First-principles data

* CsGaSb2 [P42/mnm]: r2SCAN+rVV10 density 5.16 g/cm^3, decomposition energy (negative if stable) -26 meV atom⁻¹, atomisation energy per atom 2.81 eV per atom